Simulation summary

formula  space group  functional  result
C₈H₁₀Br₂Cl₄N₆O₂Pd  P1̄, No. 2  r²SCAN+rVV10  energy spacing of the two uppermost valence bands 0.00 eV
BaMg₅Bi₄  P3̄m1, No. 164  r²SCAN+rVV10  avg. Bader vol. (Ba) 29.8 Å^3; avg. Bader vol. (Mg) 8.4 Å^3; avg. Bader vol. (Bi) 58.7 Å^3
Ba2HgAsP  Cmc21  r²SCAN+rVV10 shifted to the HSE06 gap  refractive index for 589 nm light polarised parallel to the a-axis 4.23; nb(589 nm) 3.71; index of refraction for c-polarized light (589 nm) 3.90
ScPt₄Al₃  R3̄m, No. 166  DFT-r2SCAN  density of states at the Fermi energy including spin-orbit interaction 0.28 per eV per atom; cohesion energy calculated with SO coupling 5.51 eV atom⁻¹